Q: What does r2SCAN give for an O atom (bonded to 2 Ga and 1 Zn; 3.45 Å from the defect) at an O vacancy holding two H (charge 0; as two H on metals; the missing O was bonded to 2 Ga and 1 Zn; nearest metals Ga at 1.8 Å, Zn at 1.9 Å, Ga at 2.2 Å, Zn at 3.2 Å and Ga at 3.2 Å) in amorphous Ga-Zn-O with Ga:Zn = 1:1 (remark: such values missed their lab check; a learned potential made the glass)?
A: The quadrupole coupling C_Q of ¹⁷O is 6.03 MHz and the field-gradient asymmetry η is 0.37.

Task: estimate the ωB97M-V//ωB97X-D3(BJ) result for the gas-phase dissociative ionization e⁻ + SiH2(NCMe) → SiH2 + MeCN⁺ + 2 e⁻ (NCMe: acetonitrile) (remark: not checked against measurements).
Answer: thermochemical threshold energy at 0 K 12.71 eV

Task: estimate the r²SCAN-D4//ωB97X-D3(BJ) result for the gas-phase dissociative electron attachment e⁻ + MoCl3(NH2) → MoCl2(NH2)⁻ + Cl (remark: not checked against measurements).
Answer: thermochemical threshold energy at 0 K 2.16 eV

Q: What does ωB97M-V//ωB97X-D3(BJ) give for the gas-phase dissociative electron attachment e⁻ + Cu(NEtMe) → Cu + NEtMe⁻ (remark: not checked against measurements)?
A: The thermochemical threshold energy at 0 K is 1.33 eV.

Task: estimate the r²SCAN-D4//PBE0-D3(BJ) result for the gas-phase reaction SnH3(OtBu) → SnH2(OtBu) + H.
Answer: bond dissociation enthalpy at 298 K 294.0 kJ/mol

Q: What does HSE06-D3(BJ)//r²SCAN+rVV10 give for the etch step (*Si)GeH3 + HF(g) → *SiH + GeH3F(g) (HF breaking the last Ge-Si back bond) on Si(111), with one H on each top Si atom (1.15 nm² cell) (remark: r2SCAN+rVV10 missed its lab check on barriers)?
A: The activation barrier (from the adsorbed state) is 2.03 eV, the transition-state energy (relative to the separated reactants) is 1.88 eV and the reverse barrier (from the adsorbed products) is 1.86 eV.

Task: estimate the optB88-vdW//r²SCAN+rVV10 result for the reaction O-H* + Hf(NMe2)4 → O-Hf(NMe2)3* + HNMe2 (Hf(NMe2)4 = tetrakis(dimethylamido)hafnium) at a full inhibitor layer of butanethiol (bound by BuSH + OH* → C4H9S* + H2O; 3.0 per nm²), less one molecule per cell, on hydroxylated monoclinic ZrO2(-111) facet bearing 4.5 bridging OH groups per square nanometer (1.33 nm² cell) (remark: not checked against measurements; an unconfirmed saddle).
Answer: transition-state energy (relative to the separated reactants) -0.78 eV, activation barrier (from the adsorbed state) 0.75 eV and shift of the transition-state energy by the inhibitor (inhibited less uninhibited surface, each at its best site) 1.43 eV

Q: What does LAK on r²SCAN geometries give for an O atom (bonded to 2 In and 2 Zn at 2.06 to 2.23 Å) in amorphous In-Ga-Zn-O (In:Ga:Zn = 2:1:2) (defect-free, quenched sample 3) (remark: such values missed their lab check; a learned potential made the glass)?
A: The quadrupole coupling C_Q of ¹⁷O is 2.45 MHz.

Q: What does PBE0-D3(BJ)//ωB97X-D3(BJ) give for the gas-phase dissociative electron attachment e⁻ + InMeF → InMe⁻ + F (remark: not checked against measurements)?
A: The thermochemical threshold energy at 0 K is 3.40 eV.

Task: estimate the HSE06 on r²SCAN geometries result for a Zn atom (bonded to 4 O; 3.55 Å from the defect) at an O vacancy holding two H (charge +2; as one H on metal and a hydroxyl; the missing O was bonded to 3 In and 1 Zn; nearest metals Zn at 1.9 Å, In at 2.2 Å, In at 2.2 Å, In at 2.7 Å and Zn at 3.3 Å) in amorphous In-Zn-O with In:Zn = 1:1 (remark: such values missed their lab check; a learned potential made the glass; the structure isn't a minimum in HSE06).
Answer: quadrupole coupling C_Q of ⁶⁷Zn 28.3 MHz

Task: estimate the optB88-vdW//PBE0-D3(BJ) result for the gas-phase reaction BBr3 → BBr2 + Br (remark: not checked against measurements).
Answer: reaction enthalpy at 298 K 398.1 kJ/mol

Q: What does r²SCAN+rVV10 give for one Pd atom on suspended graphene with a V2 defect whose 4 dangling-bond atoms are exchanged alternately for N and O (remark: not checked against measurements; may not be converged; a trap on the path costs more to leave; leaving the opening costs more)?
A: The barrier to pass through the sheet from where it lands is 0.13 eV.

Task: estimate the HSE06 result for hcp hafnium in P63/mmc, no. 194 (r2SCAN structure).
Answer: ballistic conductance per area (across the (0001) plane) 0.523 ×10¹⁵ S/m², ballistic conductance per area (across the (10-10) plane) 0.490 ×10¹⁵ S/m², ballistic conductance per area (across the (11-20) plane) 0.497 ×10¹⁵ S/m² and ballistic conductance per area (across the (10-11) plane) 0.496 ×10¹⁵ S/m²

Task: estimate the r²SCAN+rVV10 result for the reaction Si2H6 → SiH3* + SiH3* (dissociative adsorption) on unpassivated TiN(100) surface (1.16 nm² cell) (remark: not checked against measurements).
Answer: adsorption energy before reaction (negative if bound) -1.03 eV and reaction energy (from the separated reactants to the product) -0.99 eV

Task: estimate the RPBE ΔSCF on r²SCAN+rVV10 geometries result for a C atom (bonded to 2 H, O and C) of intact adsorbed BuOH on (110) surface of molybdenum with a 2×1 superstructure of oxygen in threefold hollows at half-monolayer coverage (coverage 0.89 per nm²) (remark: not checked against measurements).
Answer: core-level C 1s binding-energy shift (relative to C bonded to 2 H, O and C in gaseous BuOH, after adding the adsorbate-free surface's work function) -0.56 eV

Q: What does harmonic transition-state theory on optB88-vdW//rev-vdW-DF2 give for the reaction Al(hfac)(CH3)2* → Al(CH3)2* + hfac* on Rh(111) (hfac: hexafluoroacetylacetonate) (remark: the same calculation in rev-vdW-DF2 missed its lab check on barriers; DFT didn't follow the whole path)?
A: The log10 of the backward rate constant in s⁻¹ (300 °C, per site at unit coverages) is 11.5 and the log10 of the reaction probability per collision from the gas (300 °C) is 0.0.